Q: What does r2SCAN+U shifted to the HSE06 gap give for monoclinic Ag₂PbFeF₈ in P2/m?
A: The real part of the refractive index for E ∥ b at 589 nm is 1.23, the principal refractive index at 589 nm (12° from a) is 1.70 and the principal refractive index at 589 nm (axis inclined 18° to c) is 1.84.

Q: What does r2SCAN shifted to the HSE06 gap with spin–orbit coupling give for monoclinic LiHAt in C2/m?
A: The principal refractive index at 589 nm (axis inclined 23° to c) is 1.89, the real part of the refractive index for E ∥ b at 589 nm is 1.92 and the principal refractive index at 589 nm (23° from a) is 1.95.

Task: estimate the r2SCAN+rVV10 shifted to the HSE06 gap result for monoclinic RbTlTcBr₆ in C2/c.
Answer: principal refractive index at 589 nm (axis inclined 3° to c) 2.18, refractive index at 589 nm nearly normal to the bc plane 2.36 and real part of the refractive index for E ∥ b at 589 nm 2.41

Q: What does r2SCAN+rVV10 shifted to the HSE06 gap give for monoclinic SrBiBSe₄ in C2/m?
A: The principal refractive index at 589 nm (42° from a) is 2.76, the principal refractive index at 589 nm (axis inclined 29° to c) is 3.21 and the real part of the refractive index for E ∥ b at 589 nm is 3.76.